Calculated properties

| compound | space group | functional | result |
|---|---|---|---|
| Au2NiSn | P4/mmm | BLYP | density of states N(E) averaged over approximately EF ± 0.2 eV 0.848 states/eV per atom; Fermi velocity averaged over the Fermi surface 3.851 10⁵ m/s |
| NbTi3Si2Ge2 | Pm | DFT (LDA) | density of states N(E) averaged over approximately EF ± 0.2 eV 0.560 states/eV per atom |
| ScInSe2 | R3m | AM05 | density of states N(E) averaged over approximately EF ± 0.2 eV 0.059 states/eV per atom |
| MgScIrRh | F-43m | DFT-HSE06 | density of states N(E) averaged over approximately EF ± 0.2 eV 0.311 states/eV per atom; Fermi velocity averaged over the Fermi surface 9.930 10⁵ m/s; Voigt–Reuss–Hill shear modulus 78.44 GPa; E_VRH 201.4 GPa; stiffness matrix element C11 252.2 GPa; stiffness matrix element C12 106.6 GPa |